Simulation summary

Compound	System	Functional	Remark	Fermi level at the +1/-1 charge-state crossover, relative to the monolayer WS2 VBM [eV]
H interstitial near the amorphous HfO2/monolayer WS2 interface	at a depth of 0.4 Å inside the single-layer WS2 measured from interface 1, with 1 O bond(s) in the +1 charge state and 1 Hf bond(s) in the -1 charge state	r²SCAN+rVV10	one site in one model; one charge is only metastable; its depth differs with its charge; the same calculation in HSE06 missed its lab check	1.86